{"formula": "Nb2Si2BiSb", "sg": "P4mm", "xc": "PET-OMat-S (machine-learned potential)", "NbSiSb–NbSiBi mixing energy (P4/nmm endmembers as reference) [meV atom⁻¹]": 8.433}